Calculated properties

Mg₁₁InSe₄S₈ [P1] by the Bethe-Salpeter equation (on r²SCAN's bands) => binding energy of the lowest singlet exciton by the Bethe-Salpeter equation 0.519 eV, total oscillator strength of the first bright exciton 0.12 per nm³, best-polarised oscillator strength of the first bright exciton 0.4 per nm³, height of the lowest singlet exciton above the lowest triplet 120.1 meV
NaAlO₂ [Cm], gap: HSE06 by the Bethe-Salpeter equation (on r²SCAN's bands) => binding energy of the lowest singlet exciton by the Bethe-Salpeter equation 0.847 eV, height of the first bright exciton above the lowest singlet 626 meV, separation of the lowest singlet from the first that isn't dark 0.000 meV, height of the lowest singlet exciton above the lowest triplet 142.8 meV